In_2 on clean Si(100)-p(2×2) with buckled dimers, lowest form found, unreacted with the surface
functional: DFT-PBEsol
remark: the same calculation in r2SCAN+rVV10 missed its lab check
binding energy per atom against isolated adatoms (positive if bound): 0.01 eV
energy to detach one atom as an isolated adatom: 0.02 eV
binding energy per atom against free atoms (positive if bound): 2.89 eV